Sn2Sb2Se5 (P-3m1) by r2SCAN+rVV10 => ρ_calc 5.98 g/cm^3, energy above the lowest-energy combination of other phases 30 meV/atom, cohesive energy of the solid 3.24 eV per atom
Ca3FeAlSi3O12 (No. 206) by r2SCAN+U => ρ_calc 3.72 g/cm^3, energy above the lowest-energy combination of other phases 3 meV/atom
In3Se2S2 (No. 12) by r2SCAN+rVV10 => ρ_calc 5.46 g/cm^3, energy above the lowest-energy combination of other phases 30 meV/atom, cohesive energy of the solid 3.47 eV per atom
Ba4TbO(BO3)3 (No. 8) by r2SCAN => ρ_calc 5.12 g/cm^3, energy above the lowest-energy combination of other phases 51 meV/atom
Ru3Ge7 (No. 229) by r2SCAN => ρ_calc 8.25 g/cm^3, energy above the lowest-energy combination of other phases 88 meV/atom, cohesive energy of the solid 4.76 eV per atom, D(E_F) 0.42 per eV per atom
CrSi28C3 (No. 217) by B3LYP => ρ_calc 2.45 g/cm^3, energy above the lowest-energy combination of other phases 258 meV/atom
SrPt4As6 (No. 15) by r2SCAN => ρ_calc 10.04 g/cm^3, energy above the lowest-energy combination of other phases -36 meV/atom, cohesive energy of the solid 4.55 eV per atom
CsCd4As3 (P4/mmm) by r2SCAN+rVV10 => ρ_calc 6.14 g/cm^3, energy above the lowest-energy combination of other phases -11 meV/atom, cohesive energy of the solid 2.26 eV per atom